{"compound": "aminated monoclinic HfO2(001), with 3.8 bridging NH2 and 3.8 bridging OH per nm², after adsorbing 5.7 HF per nm²", "system": "1.05 nm² cell", "method": "r2SCAN+rVV10", "remark": "a rebuilt layer, which a real surface needn't reach; from a provisional projection; the starting surface has a lower form", "average ICOHP of the F-Hf bonds for added F coordinated to 2 Hf [eV]": -3.92, "mean F-Hf bond order (ICOBI) for added F bonded to 2 Hf": 0.38}